At the r2SCAN level, tetragonal Am1 Cs2 O4 (I4/mmm) shows an energy above hull of 0.0 meV/atom, a cohesive energy of 4.26 eV/atom, a density of 6.65 g/cm³ and a formation energy with spin-orbit coupling of -2.228 eV/atom.